Computed values

Q: What does DFT (r2SCAN) give for ScZr2Ru3 [P4/mmm]?
A: The principal EFG component V_zz at the Sc site is -0.04 ×10²¹ V/m².